Computed values

r2SCAN meta-GGA predicts that Mn on Ti's site in Ti (space group P63/mmc) has a μ(Mn) of 3.61 Bohr magnetons, a trace of the relaxation volume tensor of -2.5 Å^3 and a d_min(Mn-Ti) of 2.85 Å.
LAK ΔSCF on r2SCAN geometries predicts that an N atom (bonded to 6 Ti at 2.09 to 2.15 Å; 4.2 Å into the electrode from the electrode's outer plane) in a stack of monoclinic ZrO2(010) between TiN(001) electrodes (remark: atoms' shifts narrowly missed their lab check; one small model of the interface; the stack has a lower, rebuilt form; the stack's own moments are left out) has a N 1s XPS peak position in binding energy (EF = 0, calibrated to one measured peak) of 396.95 eV and a ΔBE (N 1s, vs. electrode-interior mean) of -0.02 eV.
ωB97M-V//ωB97X-D3(BJ) gives the gas-phase reaction Ru(C4H6)(CO)2⁻ → Ru(C4H6)(CO)⁻ + CO (ligand: butadiene) (remark: not checked against measurements) a ΔE of dissociation at 0 K of 2.10 eV.
DFT (PBEsol) gives In-doped tetragonal (P42/nmc) HfO2 with In on 6.25% of cation sites and compensating vacancies on 1.56% of O sites (in-plane cell vectors of the polar phase's (111) plane scaled by -2% biaxial strain, own orientation of lowest energy, one special quasi-random Hf30In2O63 cell) (remark: the same calculation in r2SCAN+rVV10 missed its lab check; the tetragonal cell is distorted, and is tetragonal only on average) a mean static dielectric constant at fixed strain of 22.6, a static ε^S33 in the film frame, fourfold axis at ~55° to the film normal of 18.0, a smallest principal value of εr^S (static) of 16.7, an intermediate principal static dielectric constant at constant strain of 20.1 and a largest principal static dielectric constant at fixed strain of 31.0.
r2SCAN + Boltzmann transport with a constant mean free path gives PdGa5 (space group No. 140) (after r2SCAN structural relaxation) (remark: not checked against measurements) a transverse orbital magnetoresistance ratio averaged over three axes for field times mean free path of 100 T nm of 4.2 %, a transverse orbital magnetoresistance ratio averaged over three axes for field times mean free path of 1000 T nm of 110 %, an orbital LMR at B × MFP = 100 T nm (mean of three axes) of 1.9 % and an orbital LMR at B × MFP = 1000 T nm (mean of three axes) of 28 %.
HSE06 + one-dimensional multiphonon theory gives a carbon-for-oxygen substitution (CO) in alpha-quartz SiO2 (space group No. 154) (spin magnetic moments of 1 and 2 μB in charge states +1 and 0, respectively, metastable in charge state 0) (remark: one charge is never the lowest (negative U); one vibration describes it poorly; from an extrapolated curve; near or past the s-wave limit, so it only shows fast capture; such values missed their lab check badly, and real capture can be far faster) a σn (direct multiphonon, 300 K, q = +1) of 3e-13 cm², a σn (direct multiphonon, 150 K, q = +1) of 6.7e-13 cm², a σn (direct multiphonon, 450 K, q = +1) of 1.8e-13 cm², a nonradiative electron capture coefficient at 300 K, direct multiphonon emission, for a center initially in charge state +1 of 5.1e-06 cm³/s and an Ea of the electron capture cross section around 300 K, defect initially in charge state +1 of -0.03 eV.
r2SCAN meta-GGA gives an O atom (bonded to 2 In and 1 Zn; 2.99 Å from the defect) at interstitial H (charge -1; as H on metal; nearest metals In at 1.8 Å, In at 2.0 Å, In at 2.9 Å, Zn at 3.0 Å and Zn at 3.0 Å) in a-In–Ga–Zn–O with cation ratio In:Ga:Zn = 1:1:2 (remark: not checked against measurements; a learned potential made the glass; usually not the lowest form at this charge; includes a lasting rearrangement of the glass; without the cell's charged background, about 0.2 eV higher per unit of positive charge; with the core hole its sign may differ) an O 1s binding energy shift in the initial-state approximation, relative to the O mean in the pristine film of -0.59 eV and a ΔEB(O 1s, initial state) with respect to the same site in the defect-free cell of -0.18 eV.
r2SCAN+rVV10//rev-vdW-DF2 gives CH3CH(a) → CH2CH(a) + H(a) on NiAl(110)-Al/Ni (remark: the same calculation in rev-vdW-DF2 missed its lab check) a transition-state energy relative to the adsorbed reactant of 0.52 eV.
LAK on r2SCAN geometries predicts that an O atom (bonded to 1 Ga and 3 Zn; 3.56 Å from the defect) at an O vacancy holding one H (charge +1; as H on metal; the missing O was bonded to 4 Zn; nearest metals Zn at 1.9 Å, Zn at 2.1 Å, Zn at 2.4 Å, Zn at 2.8 Å and Zn at 2.9 Å) in a-In–Ga–Zn–O with cation ratio In:Ga:Zn = 1:1:4 (remark: such values missed their lab check; a learned potential made the glass) has a ¹⁷O quadrupole coupling C_Q (eQV_zz/h) of 1.94 MHz.
PBEsol ΔSCF on r2SCAN geometries gives an aluminum–oxygen divacancy (VAl–VO) in rhombohedral LaAlO3 (charge -1, atom: O with 1 Al at 1.83 Å and 4 La at 2.39 to 2.76 Å, 2.0 Å from the defect) (remark: such values missed their lab check) a ΔEB(O 1s) relative to the perfect crystal of -0.96 eV.
ωB97M-V/C-PCM//B3LYP-D4 predicts that aqueous Si–H oxidation of Si(OH)2F-H with HO2⁻ as the oxidizing agent (with 3 extra water molecules treated explicitly, 1 mol L⁻¹ etchant, oxidation via a multistep mechanism) (remark: this method missed its lab check; the change with temperature is unreliable; probably too high, as this functional overestimates saddles with a long O-O bond) has a log10(k_Eyring/s⁻¹) per bond at 80 °C with 1 mol/L etchant of 2.9.
unimolecular rate theory on ωB97M-V//PBE0-D3(BJ) predicts that gaseous CH2CCHCCH (10 Pa diluted in 100 Pa N2) (remark: this method missed its lab check on main-group rates; faster routes may be missing) has a log10 of the upper limit to the total single-step unimolecular decomposition rate in s⁻¹ at 100 °C of -32.7, a log10 of the upper limit to the total single-step unimolecular decomposition rate in s⁻¹ at 200 °C of -22.2, a log10 of the upper limit to the total single-step unimolecular decomposition rate in s⁻¹ at 300 °C of -15.4, a log10 of the upper limit to the total single-step unimolecular decomposition rate in s⁻¹ at 400 °C of -10.6 and a temperature for an upper-limit total one-step unimolecular decomposition rate of 0.01 s⁻¹ of 700 °C.